Calculated properties

optB88-vdW//r2SCAN+rVV10 run on clean Cu(111) surface, inhibitor layer of trimethoxy(propyl)silane (bound by Si(nPr)(OMe)3 → SiC6H15O3* + ½ H2), 1.48 nm² cell (remark: r2SCAN+rVV10 missed its lab check on layers' densities and losses; the full layer is bonded otherwise than a lone molecule; the full layer is unfavourable at 200 °C and 100 Pa; this layer may not form) finished: saturation coverage θ_sat (filled until no sites remain or further molecules gain over 0.5 eV less than the first) = 2.0 molecules per nm²
rev-vdW-DF2//r2SCAN+rVV10 run on a-HfO₂ with an OH site density of 6.7 sites/nm², inhibitor layer of butyltrihydroxysilane (bound by Si(nBu)(OH)3 + OH* → SiC4H11O3* + H2O), 1.19 nm² cell (remark: r2SCAN+rVV10 missed its lab check on layers' densities and losses; one patch of a glass that a learned potential made; sensitive to the site; some protons have moved) finished: saturation coverage θ_sat (filled until no sites remain or further molecules gain over 1.3 eV less than the first) = 4.2 molecules per nm²
RPBE//r2SCAN+rVV10 run on clean Ru(0001) surface, inhibitor layer of benzoic acid (bound by PhCOOH → C7H5O2* + ½ H2), 1.57 nm² cell (remark: r2SCAN+rVV10 missed its lab check on layers' densities and losses) finished: saturation coverage θ_sat (filled until no sites remain or further molecules gain over 2.0 eV less than the first) = 2.5 molecules per nm²
HSE06-D3(BJ)//r2SCAN+rVV10 run on a-SiO₂ with an OH site density of 4.1 sites/nm², inhibitor layer of butylamine (bound by BuNH2 + OH* → C4H10N* + H2O), 1.45 nm² cell (remark: r2SCAN+rVV10 missed its lab check on layers' densities and losses; one patch of a glass that a learned potential made; the full layer is unfavourable at 200 °C and 100 Pa; the slab has a lower form; this layer may not form) finished: saturation coverage θ_sat (filled until no sites remain or further molecules gain over 0.6 eV less than the first) = 3.4 molecules per nm²
rev-vdW-DF2//r2SCAN+rVV10 run on a-Al₂O₃ with an OH site density of 7.2 sites/nm², inhibitor layer of (dimethylamino)trimethylsilane (bound by SiMe3(NMe2) + H* → SiC3H9* + C2H7N), 1.11 nm² cell (remark: r2SCAN+rVV10 missed its lab check on layers' densities and losses; one patch of a glass that a learned potential made; the slab has a lower form) finished: saturation coverage θ_sat (filled until no sites remain or further molecules gain over 0.5 eV less than the first) = 2.7 molecules per nm²
ωB97M-V//r2SCAN+rVV10 run on a-Si₃N₄ with an areal density of 4.3 per nm² for NH₂ and 4.3 per nm² for NH, inhibitor layer of methanesulfonic acid (bound by MeSO3H + NH2* → CH3SO3* + NH3), 1.16 nm² cell (remark: r2SCAN+rVV10 missed its lab check on layers' densities and losses; one patch of a glass that a learned potential made; the slab has a lower form) finished: saturation coverage θ_sat (filled until no sites remain or further molecules gain over 0.8 eV less than the first) = 3.4 molecules per nm²
rev-vdW-DF2//r2SCAN+rVV10 run on wurtzite-type CoO(0001) surface with a bridging OH coverage of 5.7 nm⁻² (model of the native oxide of Co), inhibitor layer of aniline (bound by aniline + OH* → C6H6N* + H2O), 1.40 nm² cell (remark: r2SCAN+rVV10 missed its lab check on layers' densities and losses; this method nearly closes the oxide's gap) finished: saturation coverage θ_sat (filled until no sites remain or further molecules gain over 0.5 eV less than the first) = 3.6 molecules per nm²
r2SCAN+rVV10 run on La₂O₃(0001) (hexagonal, hydroxylated, 10.0 OH/nm²), inhibitor layer of (dimethylamino)trimethylsilane (bound by SiMe3(NMe2) + H* → SiC3H9* + C2H7N), 1.20 nm² cell (remark: this method missed its lab check on layers' densities and losses; the slab has a lower form; this layer may not form) finished: saturation coverage θ_sat (filled until no sites remain or further molecules gain over 0.5 eV less than the first) = 2.5 molecules per nm²
RPBE//r2SCAN+rVV10 run on clean Pt(111) surface, inhibitor layer of pyridine (bound by pyridine → C5H4N* + ½ H2), 1.67 nm² cell (remark: r2SCAN+rVV10 missed its lab check on layers' densities and losses) finished: saturation coverage θ_sat (filled until no sites remain or further molecules gain over 1.1 eV less than the first) = 3.6 molecules per nm²
optB88-vdW//r2SCAN+rVV10 run on clean Ir(111) surface, inhibitor layer of aniline (bound by aniline → aniline*), 1.59 nm² cell (remark: r2SCAN+rVV10 missed its lab check on layers' densities and losses; one more molecule would fit) finished: saturation coverage θ_sat (filled until no sites remain or further molecules gain over 1.1 eV less than the first) = 1.3 molecules per nm²
rev-vdW-DF2//r2SCAN+rVV10 run on bare W(110), inhibitor layer of diethyl sulfide (bound by Et2S → C2H5S* + C2H5*), 1.48 nm² cell (remark: r2SCAN+rVV10 missed its lab check on layers' densities and losses) finished: saturation coverage θ_sat (filled until no sites remain or further molecules gain over 2.0 eV less than the first) = 2.7 molecules per nm²
RPBE//r2SCAN+rVV10 run on clean Mo(110) surface, inhibitor layer of (diethylamino)trimethylsilane (bound by SiMe3(NEt2) → C4H10N* + SiC3H9*), 1.54 nm² cell (remark: r2SCAN+rVV10 missed its lab check on layers' densities and losses) finished: saturation coverage θ_sat (filled until no sites remain or further molecules gain over 0.9 eV less than the first) = 1.3 molecules per nm²